DFT results

harmonic transition-state theory on RPBE//rev-vdW-DF2 predicts that the reaction Ru(acac)2* + O* → Ru(acac)* + CH3C(O)2CHC(CH3)O* on Ru(0001) (acac: acetylacetonate) (remark: only an estimate, as no saddle converged) has a common logarithm of the rate constant of the forward reaction in s⁻¹ per site, at 200 °C and unit coverages of -3.5, a common logarithm of the rate constant of the forward reaction in s⁻¹ per site, at 300 °C and unit coverages of 0.2, a common logarithm of the rate constant of the forward reaction in s⁻¹ per site, at 400 °C and unit coverages of 2.7 and a log10 of the reverse rate coefficient in s⁻¹ per surface site at 300 °C, for unit coverages of the reacting species of -2.3.
r2SCAN+rVV10 predicts that the reaction C3H8(g) → CH(CH3)2* + H* (dissociative adsorption; CH(CH3)2 goes to the Si atom and H to the C atom) at an atom of a step's edge and a top atom bonded to it (bare C and bare Si) on otherwise H-covered 4H-SiC(0001) with bilayer steps (2.62 nm² cell) has a transition-state interatomic distance of the C–Si bond made in the reaction of 2.24 Å, a transition-state interatomic distance of the H–C bond made in the reaction of 1.64 Å, a d(C–H) at the TS (bond cleaved) of 1.32 Å and a lower bound on the TS imaginary frequency of 1132 cm^-1.
PBEsol (partly with r2SCAN force constants) + T-matrix and Boltzmann transport predicts that an oxygen substitutional on phosphorus (O$_\text{P}$) in zinc-blende GaP [F$\bar{4}$3m] (q = +1, defect density 1×10²⁰ cm⁻³, without phonon-carrier scattering) (remark: the same calculation in r2SCAN missed its lab check on dopants that give free carriers; the defect's scattering is probably a little low; rough, as an atom is too loosely held to be harmonic) has a mean defect-induced phonon scattering rate at 0.5 THz of 0.19 ns⁻¹, a mean defect-induced phonon scattering rate at 1 THz of 12 ns⁻¹, a mean defect-induced phonon scattering rate at 1.5 THz of 81 ns⁻¹, a mean defect-induced phonon scattering rate at 2 THz of 19 ns⁻¹ and a mean defect-induced phonon scattering rate at 3 THz of 50 ns⁻¹.
PBEsol on HSE06 geometries predicts that an indium vacancy (V$_\text{In}$) in zinc-blende InP (charge -2, spin 1/2, about C3v symmetry, nucleus: In with 4 P at 2.56 Å, 6.36 Å from the atom with the most spin, mean of 3 alike) (remark: the isotropic part lacks core polarization) has a ¹¹⁵In isotropic hyperfine constant of 6.42 MHz and an anisotropic ¹¹⁵In hyperfine interaction constant b (A∥ = a + 2b) of 3.36 MHz.
rev-vdW-DF2 gives a stack of two antiparallel PtSe$_{2}$ monolayers slipping from the AbC AcB to the AbC BaC stacking sequence (biaxial strain of +4%, stacking sequence read from the bottom up, capital letters denote anions) (remark: the same calculation in r2SCAN+rVV10 missed its lab check; sensitive to the choice of valence shells) a shear DW width (FK model) of 2.73 nm.
HSE06 on r2SCAN geometries gives an extra Ga atom in amorphous sp²-bonded BN (E$_{F}$ = (E$_{VBM}$ + E$_{CBM}$)/2) (remark: not checked against measurements; the glass is a bond-switching model) a ground-state charge state of 1 e.
RPBE + harmonic transition-state theory on rescaled r2SCAN geometries and vibrations predicts that interstitial nitrogen diffusion in TiSi$_{2}$ [Fddd] (a < b < c setting, along [010], where transport is fastest, in 1 bar N$_{2}$, extrapolated from the dilute limit with compound formation ignored) (remark: not checked against measurements) has a log10 P (permeability in atoms/m/s, T = 100 °C) of -7.5, a log10 P (permeability in atoms/m/s, T = 400 °C) of 3.8 and a log10 P (permeability in atoms/m/s, T = 800 °C) of 9.1.
r2SCAN predicts that Pb substituting for Rh at the (111) coherent twin boundary in Rh [Fm$\bar{3}$m] (remark: this method missed its lab check) has a Δγ per 1% of sites (dilute random solution estimate) of -2.6 mJ/m².
RPBE predicts that P substituting for Al at the Σ3 (111)[1-10] symmetric tilt grain boundary in CsCl-type RhAl (one solute atom per 0.61 nm²) (remark: not checked against measurements) has a ΔE$_{seg}$ for the lowest-energy segregation site, bulk RhAl substitutional reference (negative = attractive) of -1.30 eV.
PBEsol gives interstitial nitrogen diffusion in HfZrO$_{4}$ [Pc] (an ordered alloy, path: the lowest for long-range travel along one line, charge -3) (remark: not checked against measurements) a migration barrier of 1.15 eV.
r2SCAN+rVV10 gives bare Cu(100) following nitrogen adsorption, 15.8 × 10¹⁴ cm⁻² N added (periodic surface cell, 1.01 nm² in area) (remark: a rebuilt layer, which a real surface needn't reach) a number of broken back bonds per cell of 56.
HSE06 gives a boron substitutional on silicon paired with an arsenic substitutional on silicon (B$_\text{Si}$–As$_\text{Si}$) in low quartz (SiO$_{2}$) (charge +1, spin 1/2, about C1 symmetry, nucleus: Si with 4 O at 1.60 to 1.65 Å, 3.32 Å from the atom with the most spin) (remark: HSE06, which gave the structure, may spread the hole too far) a local spin population from Voronoi analysis of -0.001 electrons, a s-orbital spin population in the atom's PAW sphere of -0.002 electrons, a N$_{p}$↑ − N$_{p}$↓ in the atom's PAW sphere of -0.003 electrons and a N$_{d}$↑ − N$_{d}$↓ in the atom's PAW sphere of 0.001 electrons.
ωB97M-V/SMD//B3LYP-D4 gives the aqueous cleavage of the In-N bond of InCl2(H2O)-NH2 (a cluster model of InN) by H3PO4 (3 further explicit waters, etchant at 1 mol/L, a path on which the metal first binds the new group) (remark: this method missed its lab check; the change with temperature is unreliable; the metal has fewer neighbors than in many solids, so may react far more easily than its film; the metal may hold too few waters; ωB97M-V's barriers on metals are below measured ones) a ΔG‡ at 80 °C (maximum rise in G from the reactants or any prior minimum) of 68.7 kJ mol⁻¹, a log10 k (Eyring, per bond, k in s⁻¹, 80 °C, 1 M etchant) of 2.7, a ΔG‡ at 160 °C (maximum rise in G from the reactants or any prior minimum) of 69.7 kJ mol⁻¹ and a log10 k (Eyring, per bond, k in s⁻¹, 160 °C, 1 M etchant) of 4.6.
r2SCAN with HSE06 band edges predicts that a fluorine substitutional on carbon (F$_\text{C}$) in B$_{4}$C [Cm] (site 2a, first shell 4 × B at 1.56 Å on average, μ$_{i}$ = μ$_{i}$(elemental)) (remark: not checked against measurements) has a defect formation enthalpy with the Fermi energy at midgap of 1.25 eV and a q minimizing the formation energy E$_{f}$(q) at E$_{F}$ = E$_{g}$/2 above the VBM of -1 e.
rev-vdW-DF2 predicts that NiAl(110), Al/Ni-terminated: cyclo[CH$_{2}$CH$_{2}$CH$_{2}$CHCH]* → cyclo[CH$_{2}$CH$_{2}$CHCHCH]* + H* (remark: this method missed its lab check) has an E$_{a}$ from the adsorbed reactant of 1.11 eV and a transition-state energy referenced to the vapor-phase reactant of 0.59 eV.
HISS predicts that molecular O$_{2}$ trapped interstitially in an amorphous In/Ga/Zn oxide, In:Ga:Zn = 1:2:1 (void-adjacent site whose q = 0 configuration is triplet O$_{2}$ bound end-on to Zn, O–Zn = 2.46 Å, distal O not metal-bound) (remark: a learned potential made the glass; not checked against measurements, and a related check on crystals missed; one site in one model) has an effective electron correlation energy (U) of -0.06 eV.